Ga5N6Y [P-3m1, no. 164], fixed YSc5N6 cell
functional: revTPSS
remark: doubtful: the gap is so narrow that the bands may be crossed or inverted
calculated band gap: 0.1 eV

IF3 [Cmc21]
functional: GW (G₀W₀@PBE)
calculated band gap: 4.8 eV

rock-salt FNa [Fm-3m, no. 225]
functional: PBEsol
lattice constant a: 4.621 Å
density: 2.826 g/cm³
mean distance to the nearest neighbour: 2.311 Å
expt.: a = 4.614 Å (halite type), density 2.78 g/cm³ (villiaumite)

CaCl2-type CaBr2 [Pnnm], +2.4% biaxial strain in the (100) plane, other dimensions held
functional: PBEsol
mean distance to the nearest neighbour: 2.903 Å
shortest distance from Ca to its first shell of neighbours: 2.903 Å
longest distance from Ca to its first shell of neighbours: 2.925 Å

SSe3W2 [P3m1, no. 156], +0.75% biaxial strain parallel to (0001)
functional: LDA
calculated band gap: 0.7 eV

HgSe2 [Pa-3, no. 205]
functional: PBE+D3(BJ)
remark: without LO-TO splitting
highest zone-center phonon: 253 cm-1

ScInN2 [C2/m], +0.75% shear strain between [001] and [010]
functional: PBEsol
energy relative to the unstrained cell: 0.231 meV/atom
shear stress: 0.859 GPa

S2Se3Te3Zn8 [Pm, no. 6]
functional: PBEsol
calculated band gap: 0.3 eV

zinc-blende AlSb, +1.5% biaxial strain parallel to (001)
functional: LDA
lowest optical phonon at the zone centre (negative if imaginary): 309.1 cm⁻¹
mean electronic relative permittivity: 12.07
expt.: unstrained AlSb (cubic, F-43m): electronic permittivity 10.24

Al2GaLaO6 [R3, no. 146]
functional: HSE06
calculated band gap: 5.4 eV

AlN4Y3 [Pm, no. 6]
functional: optB86b-vdW
hole mass (harmonic mean over directions): 0.787 m_e

NiW3 [Fm-3m]
functional: LDA
formation energy: 0.3 eV/atom

Ti2PdZn [P4/mmm]
functional: r2SCAN
density of states within about 0.4 eV of the Fermi level: 1.004 states/eV per atom

In4AlP2Sb3 [Imm2], +1% biaxial strain in the (001) plane
functional: PBE0
calculated band gap: 1.2 eV

BiInSTe2, 2D form
functional: PBE
remark: doubtful
ionization potential: 5.0 eV

CTa [P63/mmc, no. 194]
functional: RPBE
bulk modulus: 251 GPa
expt.: CTa (Fm-3m): bulk modulus 330 GPa

AlN2Sc [P3m1, no. 156], +1.5% biaxial strain parallel to (0001)
functional: PBE
volume: 13 Å³/atom

BaNbO6Sc2 [R32, no. 155]
functional: MACE-MPA-0 (machine-learned potential)
formation energy: -3.0 eV/atom

B2 MgY [Pm-3m]
functional: r2SCAN
density of states within about 0.2 eV of the Fermi level: 1.136 states/eV per atom
mean Fermi velocity: 3.570 10⁵ m/s

Ag2CuIn [Pmm2, no. 25]
functional: SevenNet-l3i5 (machine-learned potential)
remark: without LO-TO splitting
highest zone-center phonon: 160 cm-1

SSn5Te4 [I4/mmm, no. 139], -1.5% uniaxial strain parallel to [001]
functional: PET-OMAD-S (machine-learned potential)
volume: 29 Å³/atom

GaInS2 [P4/mmm, no. 123]
functional: r2SCAN
formation energy: -0.5 eV/atom

SrCu2B2O6 [I4/mcm], +2% biaxial strain in the (100) plane
functional: RPBE+U
remark: not the ground state; doubtful
largest spin moment on one atom: 0.718 μB

Ag2CuSn [Pm, no. 6]
functional: PBE
density of states within about 0.2 eV of the Fermi level: 0.284 states/eV per atom

Li3PSeS3 [Ama2]
functional: LAK
remark: doubtful
electron effective mass: 1.05 m_e

BiPd [P63/mmc, no. 194]
functional: PBEsol
density: 11.84 g/cm³
mean distance to the nearest neighbour: 2.827 Å
lattice constant a: 4.256 Å
lattice constant c: 5.640 Å
mean distance from the Bi site to its 6 nearest neighbours: 2.833 Å
expt.: density 11.88 g/cm³ (sobolevskite, X-ray density), a = 4.23, c = 5.69 Å (sobolevskite)

CGe3 [P63mc, no. 186], +2.25% biaxial strain parallel to (0001)
functional: PBE
strain normal to the (0001) plane: -0.792 %

antifluorite Na2O, +2.4% strain along [111], no Poisson relaxation
functional: LDA
remark: without LO-TO splitting
highest zone-center phonon: 302 cm-1

GaInSeTe [P3m1, no. 156]
functional: PBEsol
density: 5.396 g/cm³
mean distance to the nearest neighbour: 2.749 Å
lattice constant a: 4.867 Å
lattice constant c: 5.865 Å
mean distance from the In site to its 4 nearest neighbours: 2.839 Å

O2V [I4/mmm, no. 139], +1% equibiaxial strain in (100), other strain components zero
functional: MACE-MPA-0 (machine-learned potential)
energy relative to the unstrained cell: 2.384 meV/atom
mean in-plane stress, positive in tension: 1.553 GPa

Br2CoPd5, 2D form
functional: WC
magnetic moment: 0.5 μB/atom

CdMgS2 [R3m]
functional: AM05
calculated smallest direct gap: 2.017 eV